compound, space group, case, theory, remark, result
chalcopyrite silver aluminum telluride, -, "hafnium incorporated on the silver sublattice (HfAg), 1 out of 10", r2SCAN+D3(BJ)-ATM, "doubtful: the moment doesn't fit the electron count, so bands are partly filled on this k-mesh", net spin magnetization integrated over the cell 2.75 μB; largest local magnetic moment (spin contribution) 1.096 μB
TiNbCo6, P-6m2, "neutral Nb-on-Co antisite (site 1 of 2), 24-atom cell", AM05, "doubtful: the average over energy may be far from the value at the Fermi level itself, and can even change the other way", "near-Fermi-level density of states (DOS, window half-width ≈ 0.4 eV) 1.115 states/eV per atom"